Computed values

hydroxylated (101) face of α-cristobalite SiO2 with 4.9 OH nm⁻² present as single silanols, band of the O-H stretch of OH bonded to Si (2 modes per cell) at the reacting site before the step Hf-O-H* + HfCl4 → Hf-O-HfCl3* + HCl (earlier: HfCl4 binds at O-H and loses Cl as HCl, then H2O replaces the grafted group's Cl with OH, releasing HCl (three times)), in-plane cell area of 1.6 nm² by GGA-PBEsol (remark: such values missed their lab check in r2SCAN+rVV10) -> intensity-weighted centroid of the harmonic frequencies 3638 cm⁻¹
monoclinic HfO2 [P21/c], C on O's site next to C on O's site, charge -2, at a 4-fold site of O and a 3-fold site of O, C1 symmetry, local vibrational mode: the highest of 2, mainly a stretch of C-C by RPBE at r2SCAN's lattice (remark: its lab check passed, but had no case like this) -> wave number within the harmonic approximation 966 cm⁻¹
bare Si(001)-2×1, band of the bend of SiH bonded to three Si (2 modes per cell) at the reacting site after the step H2O(g) → OH* + H* (at the two atoms of one dimer (bare Si and bare Si)), in-plane cell area of 2.4 nm² by GGA-PBEsol (remark: the product may have lower forms) -> intensity-weighted centroid of the harmonic frequencies 584 cm⁻¹
β-Si3N4(0001) surface terminated with 6.0 NH2 and 6.0 NH per nm², gain peak (mostly the antisymmetric N-H stretch of hydrogen-bonded NH2 bonded to Si) in the infrared difference spectrum (after less before, reacting groups only, field normal to the surface, 20 cm-1 line width) of the step N-MoF5* + NH3 → N-MoF4(NH2)* + HF (earlier: MoF6 binds at N-H and loses F as HF; one surface proton had also moved), in-plane cell area of 1.5 nm² by r2SCAN+rVV10 (remark: such values missed their lab check in r2SCAN+rVV10; the product may have lower forms) -> wave number (harmonic) 3563 cm⁻¹